DFT results

Crystal	Symmetry	Case	Functional	Remark	Result
K<sub>2</sub>Li<sub>2</sub>SnSe<sub>4</sub>	C2/m	-	SOGGA	doubtful	direction-averaged hole mass m<sub>h</sub> (harmonic mean) 0.530 m₀
SnGe7Si4	P1	+1.6% biaxial strain in the (001) plane	HISS+SOC	-	calculated VBM–CBM gap 0.84 eV
Ir<sub>6</sub>Zn<sub>3</sub>ZrAl<sub>2</sub>	Immm	-	PET-OMat-S (machine-learned potential)	-	compression modulus 208 GPa
YCuInAl<sub>4</sub>	P4/mmm	-	GGA-PBEsol	-	electrical resistivity at 300 K 17.7 micro-ohm cm
Ti<sub>4</sub>PtZn	Cmmm	-	r²SCAN	-	calculated VBM–CBM gap 0.00 eV
WMoO<sub>6</sub>	R3m	at a pressure of 8 GPa	MACE-MPA-0 (machine-learned potential)	-	lowest Γ-point phonon frequency excluding acoustic modes (imaginary reported as negative) -112.4 cm⁻¹
CsRbGeBr<sub>4</sub>	I4mm	-	GGA-PBEsol	-	conduction-band effective mass 0.17 m₀
ZrTiVO	Immm	-	r²SCAN	-	compression modulus 170 GPa